Simulation summary

Lu6Ge4O17 in P2/c; DD-RSH-CAM with spin-orbit coupling; theoretical energy gap: 7.16 eV
Zr8MgPb7O24 in P1; B3LYP; ion-clamped dielectric constant: 4.81; lowest zone-center optical phonon frequency: 26 cm^-1; highest phonon frequency at Γ with the non-analytical term correction: 787 cm^-1
La3V2N6 in I4/mmm; DFT (r2SCAN); enthalpy of formation: -1.53 eV per atom
V2GdO4 in Pnma; r²SCAN+rVV10; compression modulus: 197 GPa
ordered CdTe0.8S0.2 in P3m1; G0W0 with spin-orbit coupling; theoretical energy gap: 0.98 eV
NiSr6Na2(110) surface in Fm-3m, no spin; DFT (r2SCAN); E_surf: 0.35 J/m^2
Zn2Sn2SbP3 in C2, interstitial Ga; the study of a defect (r²SCAN+rVV10, against HSE06's band edges); E_f(defect) at E_F = (E_V + E_C)/2 for the most favorable chemical potentials: 2.56 eV; ΔE_f of the interstitial (E_F at mid-gap, μ of the pure element): 2.01 eV
In2NbTi3N2 in P3m1, neutral In-site vacancy; DFT (r2SCAN); vacancy-induced change in total magnetic moment: 0.00 μ_B